Mg₂In₂S₅ in R3m | r2SCAN+rVV10 | electron effective mass in the ab plane: 0.25 m_0 | m_e*[001]: 0.31 m_0
Ba(BrO₃)₂ in Fdd2 | r2SCAN meta-GGA | electron effective mass along the a axis: 2.1 m_0 | m_e*[001]: 3.0 m_0 | electron mass parallel to the b-axis: 4.2 m_0
C₄₀H₃₂N₂O₄ in P1̄ | r2SCAN+rVV10 | electron m* at 18° relative to [110]: 15 m_0 | conduction-band effective mass at 9° from the normal to the (001) plane: 34 m_0 | electron m* at 19° relative to [11̄0]: 36 m_0
K₃Na₃MgBr₈ in R3̄m | r2SCAN+rVV10 | electron effective mass in the ab plane: 0.39 m_0 | m_e*[001]: 0.37 m_0
CaNiGe₂O₆ in C2/c | r2SCAN+U | electron effective mass m_e* at 16° from c: 0.38 m_0 | effective electron mass at 16° to the a* axis: 0.39 m_0 | electron mass parallel to the b-axis: 0.41 m_0
Cu2InAlS4 in I-42m | r2SCAN meta-GGA | electron effective mass in the ab plane: 0.21 m_0 | m_e*[001]: 0.26 m_0
K₃Ac(BO₃)₂ in P3̄m1 | r2SCAN meta-GGA | electron effective mass in the ab plane: 0.59 m_0 | m_e*[001]: 0.42 m_0
C₆H₄FeN₃O₄S in P1̄ | r2SCAN+rVV10 | conduction-band effective mass at 15° to the b direction: 10 m_0 | effective electron mass at 10° to the a* axis: 26 m_0
KMo2O2(PO4)(P2O7) in C2/c | r2SCAN+U | conduction-band effective mass at 5° from the normal to the (001) plane: 7.5 m_0 | effective electron mass at 5° to the a direction: 16 m_0
C₁₈H₁₆Cl₂N₂O₂ in P1̄ | r2SCAN+rVV10 | electron effective mass along the a axis: 1.0 m_0 | conduction-band effective mass at 2° from the normal to the (001) plane: 30 m_0
Ba₂LaMoO₆ in P2₁/c | r2SCAN+U | conduction-band effective mass at 7° from the normal to the (001) plane: 5.3 m_0 | electron effective mass perpendicular to that direction: 0.75 m_0
Ge7Si9 in P1 | r2SCAN meta-GGA | effective electron mass at 3° to the a* axis: 0.23 m_0 | conduction-band effective mass at 3° to the b direction: 0.28 m_0 | m_e*[001]: 0.77 m_0
RbSb₂O₄(PO₄) in C2/c | r2SCAN meta-GGA | electron mass parallel to the b-axis: 0.41 m_0 | conduction-band effective mass at 11° from the normal to the (001) plane: 0.50 m_0 | effective electron mass at 11° to the a direction: 0.65 m_0
CsCdAsBr6 in P312 | r2SCAN+rVV10 | electron effective mass in the ab plane: 2.2 m_0 | m_e*[001]: 2.3 m_0
Sr₂Mg₂As₃ in C2/m | r2SCAN+rVV10 | effective electron mass at 20° to the a* axis: 0.39 m_0 | electron mass parallel to the b-axis: 0.41 m_0 | electron effective mass m_e* at 20° from c: 4.0 m_0
Fr₂LiH₃ in Cmcm | r2SCAN+rVV10 | m_e*[001]: 0.60 m_0 | electron mass parallel to the b-axis: 0.67 m_0 | electron effective mass along the a axis: 0.72 m_0
Sr₂CaWO₆ in Pmmn | r2SCAN meta-GGA | electron mass parallel to the b-axis: 0.98 m_0 | electron effective mass along the a axis: 1.1 m_0 | m_e*[001]: 1.4 m_0
NH₄VO₃ in Pbcm | r2SCAN+rVV10 | m_e*[001]: 2.3 m_0 | electron mass parallel to the b-axis: 4.6 m_0 | electron effective mass along the a axis: 18 m_0
MnSn₂Te₃ in Pnma | r2SCAN+rVV10 | m_e*[001]: 1.0 m_0 | electron effective mass along the a axis: 1.2 m_0 | electron mass parallel to the b-axis: 1.3 m_0
C₄H₁₈CaCl₂O₈ in C2/c | r2SCAN+rVV10 | conduction-band effective mass along the [101̄] axis: 0.58 m_0 | electron m* at 18° relative to [101]: 0.86 m_0 | electron mass parallel to the b-axis: 0.90 m_0
Y(TeO₃)F in P2₁/m | r2SCAN meta-GGA | electron mass parallel to the b-axis: 1.1 m_0 | electron m* at 24° relative to [101]: 1.2 m_0 | conduction-band effective mass along the [101̄] axis: 4.5 m_0
RbTl4I5 in Immm | r2SCAN+rVV10 | electron effective mass along the a axis: 0.35 m_0 | electron mass parallel to the b-axis: 0.43 m_0 | m_e*[001]: 4.9 m_0
C₁₆H₂₂F₄I₂N₂ in P1̄ | r2SCAN+rVV10 | conduction-band effective mass along the [11̄0] axis: 1.1 m_0 | electron m* at 8° relative to [110]: 3.4 m_0
CaMg2Al6O12 in P-6 | r2SCAN meta-GGA | electron effective mass in the ab plane: 22 m_0 | m_e*[001]: 0.45 m_0
Li₄Ra₃As₄ in Immm | r2SCAN+rVV10 | electron mass parallel to the b-axis: 0.19 m_0 | electron effective mass along the a axis: 0.52 m_0 | m_e*[001]: 12 m_0
C6H3Br3O2 in P212121 | r2SCAN+rVV10 | m_e*[001]: 0.65 m_0 | electron mass parallel to the b-axis: 1.0 m_0 | electron effective mass along the a axis: 2.4 m_0
CuC₁₀O₂N₂H₈S₂ in P1̄ | r2SCAN+rVV10 | electron m* at 7° relative to [101̄]: 5.3 m_0 | conduction-band effective mass at 16° to the b direction: 22 m_0 | electron m* at 34° relative to [11̄1]: 29 m_0
TlSnAsF6 in P3 | r2SCAN+rVV10 | electron effective mass in the ab plane: 6.6 m_0 | m_e*[001]: 0.42 m_0
RbY₅Se₈ in C2/m | r2SCAN+rVV10 | electron mass parallel to the b-axis: 0.28 m_0 | electron m* at 31° relative to [101]: 1.3 m_0 | electron m* at 10° relative to [101̄]: 2.4 m_0
KBa₂BiO₅ in Immm | r2SCAN meta-GGA | electron effective mass along the a axis: 0.62 m_0 | m_e*[001]: 0.75 m_0 | electron mass parallel to the b-axis: 2.5 m_0
Rb₂PtS₂ in Immm | r2SCAN+rVV10 | electron effective mass along the a axis: 0.43 m_0 | electron mass parallel to the b-axis: 0.95 m_0 | m_e*[001]: 11 m_0
SrCrAmO₄ in I4mm | r2SCAN+U | electron effective mass in the ab plane: 44 m_0